Simulation summary

## monoclinic ordered Mg$_{0.5}$Cd$_{0.25}$Zn$_{0.25}$S (space group Cm), at 3 GPa
GGA-PBEsol results
hole mass (harmonic mean over directions): 0.483 m_e

## tetragonal Co$_{5}$AlCu (space group I4mm), +0.8% biaxial strain parallel to (001)
GGA-PBEsol results
net magnetic moment: 0.9 μB/atom

## monoclinic C$_{12}$Cl$_{8}$N$_{4}$O$_{2}$ (space group C2/m)
r2SCANh results
computed band gap: 1.8 eV

## La4CoAg2 (space group C2/m), at 6 GPa
HSEsol+SOC results
density of states within about 0.2 eV of the Fermi level: 0.663 states/eV per atom

## hexagonal Gd$_{2}$O$_{3}$
GGA-PBEsol results
lattice constant a: 3.706 Å
lattice constant c: 5.834 Å
density: 8.677 g/cm³
mean distance to the nearest neighbour: 2.299 Å
shortest distance from Gd to its first shell of neighbours: 2.229 Å
longest distance from Gd to its first shell of neighbours: 2.581 Å
observed: Gd2O3 (phase not stated): density = 7.41 g/cm³ (theoretical density)

## monoclinic Ca$_{2}$GeO$_{4}$ (space group P2$_{1}$/c)
rigid-ion Morse (force field) results
bulk modulus: 91 GPa

## Y5Ge3 (space group P63/mcm), at 3 GPa
LDA results
volume: 23 Å³/atom

## Hf3Ti2In3 (space group Immm)
HSE results
volume: 20 Å³/atom